First-principles data

formula & symmetry & system & method & remark & result \\
\hline
BaSrPtZn & R3m & (0001) slab, outermost layer Sr, subsurface PtZn & r2SCAN+rVV10 & - & work function 2.69 eV \\
awaruite (FeNi$_{3}$) & - & neutral Ni vacancy defect, Ni-rich limit & r2SCAN meta-GGA & - & formation energy 1.75 eV \\
anatase titania & - & complex formed by substitutional N on the O site and substitutional N on the O site & HSE06 hybrid DFT & N_O–N_O(+6) may not be converged; a level of N_O–N_O may be missing & net spin moment (charge +6) 0 μB \\
zinc silicate & I$\bar{4}$2d & (110) slab, outermost layer O, subsurface O and Zn, from the bulk band edges & HSE06 hybrid DFT & - & ionization energy 9.64 eV \\